DFT results

According to r²SCAN molecular dynamics, a recoiling O atom in MgO in Fm-3m (bonded to 6 Mg, 184-atom cell at 0 K, kicked about 3° off [110], 44° from pointing at a bonded neighbour, on a line that passes 0.2 Å from the O atom 3.0 Å ahead, one trajectory after a recoil of 20.6 eV) has a number of surviving Mg vacancies of 0.00, a number of surviving O vacancies of 1, a residual misplaced atom count (interstitial, shifted or anti-site) of 2, a number of atoms relocated to another lattice site of their own species of 1 and a final displacement of the primary knock-on atom of 2.9 Å.